With HSE06, we obtain for interstitial Ti in rhombohedral LaAlO3 [R-3c] (with the pure elements as reservoirs) (remark: a lower state may be missing; a hybrid suits this metal reservoir poorly; not checked against measurements) a formation energy at the VBM for charge state +2 of -0.96 eV, a formation energy at the VBM for charge state +1 of 2.74 eV and a formation energy at the VBM for charge state 0 of 7.74 eV.